We ran r2SCAN0 on CsMgF3 [P63/mmc] and found that its calculated least direct gap is 10.35 eV, its density is 4.06 g/cm³ and its energy above competing phases is 22 meV/atom.
We ran derived from G0W0 with the Bethe-Salpeter equation (from r2SCAN) on LiLa₂TaO₆ (lithium lanthanum tantalum oxide) [C2/m] and found that its calculated mismatch between the optical gap and 5.2 eV is 0.34 eV.